DFT results

When PtIn8O8 (Fm-3m, cubic) is calculated with r²SCAN, the mean Bader charge on platinum atoms is -1.43 e, the mean Bader charge on indium atoms is 1.48 e and the mean Bader charge on oxygen atoms is -1.30 e.
We ran r2SCAN+rVV10 shifted to the HSE06 gap on 3R-NbS2 (R3m) and found that its static refractive index n(0) is 4.50, its high-frequency relative permittivity is 20.3, its refractive index at 589 nm is 2.85, its long-wavelength birefringence is 1.944, its birefringence Δn at 589 nm is 0.762 and its direct-transition absorption onset at α = 1 × 10⁴ cm⁻¹ is 0.69 eV.
When Ca3Ga4Si2 (C2/m) is calculated with r²SCAN, the interband part of Im ε(ω) at a photon energy of 3 eV is 18 and the interband part of Im ε(ω) at a photon energy of 5 eV is 6.9.
We ran r²SCAN on Zr2VS4 (C2/m, monoclinic) and found that its elastic constant C44 is 45.9 GPa, its elastic constant C55 is 36.8 GPa, its elastic constant C66 is 76.6 GPa, its elastic constant C15 is -7.6 GPa, its elastic constant C25 is -1.1 GPa and its elastic constant C35 is 4.7 GPa.
When Pb5Zr3Ti2O15 (PZT 60/40) (R3m, rhombohedral) is calculated with r²SCAN, the electron effective mass in the ab plane is 3.6 m_e and the electron effective mass along c is 26 m_e.
We ran r²SCAN on LiCaMgSiN3 (C2/m) and found that its hydrostatic pressure coefficient of the energy gap is 12.1 meV/GPa, its computed change in band gap per unit volumetric strain is -1.33 eV, its computed direct-gap volume deformation potential a_V is -1.16 eV and its bulk modulus is 110 GPa.
When MgCu3 (I4/mmm, tetragonal) is calculated with r²SCAN, the smallest copper–copper separation d_min is 2.63 Å and the nearest-neighbour Mg–Cu distance is 2.63 Å.
We ran r²SCAN on AgTiF5 (C2/c) and found that its average volume of silver atoms by Bader partitioning is 20.2 Å³, its average volume of titanium atoms by Bader partitioning is 6.6 Å³ and its average volume of fluorine atoms by Bader partitioning is 15.5 Å³.
When PaU4O10 (I4/m) is calculated with r2SCAN+U, the nearest-neighbour Pa–O distance is 2.31 Å and the nearest-neighbour U–O distance is 2.34 Å.
We ran r2SCAN+U on MnNbO3F (P21/m, monoclinic) and found that its per-atom electron population of the occupied Mn(3d) states is 5.1, its occupied Mn 3d band center relative to the valence band maximum is -2.39 eV, its per-atom electron population of the occupied Nb(4d) states is 2.5, its occupied Nb 4d band center relative to the valence band maximum is -4.75 eV, its per-atom electron population of the occupied O(2p) states is 4.9 and its occupied O 2p band center relative to the valence band maximum is -3.51 eV.
When KAuSn3 (I4mm, tetragonal) is calculated with r²SCAN, the real permittivity ε′ at 633 nm is 2.9 and the optical dielectric constant (imaginary part, 633 nm) is 12.
When Zn4B6O13 (I-43m, cubic) is calculated with r²SCAN, the size of the B NMR quadrupolar coupling C_Q is 0.146 MHz and the highest pure quadrupole resonance frequency of boron is 0.073 MHz.